| Crystal | Space group | Theory | Result |
|---|---|---|---|
| Pa2CrCo3P4 | P-4m2 | r2SCAN | first-neighbor distance r(Co–P) 2.21 Å; first-neighbor distance r(Cr–P) 2.31 Å; first-neighbor distance r(Pa–Cr) 2.95 Å |
| K2Fe2(SO4)3 | P212121 | r2SCAN+U | first-neighbor distance r(S–O) 1.47 Å; first-neighbor distance r(Fe–O) 2.03 Å; first-neighbor distance r(K–O) 2.70 Å |
| Hf10NbAlSb4 | I422 | r2SCAN | nearest-neighbour Hf–Hf distance 2.79 Å; first-neighbor distance r(Nb–Al) 2.79 Å; first-neighbor distance r(Hf–Nb) 2.86 Å; first-neighbor distance r(Hf–Sb) 2.91 Å |
| Tl2CrNpSe4 | P2/m | r2SCAN+rVV10 | first-neighbor distance r(Cr–Se) 2.65 Å; first-neighbor distance r(Np–Se) 2.83 Å; first-neighbor distance r(Tl–Se) 3.21 Å |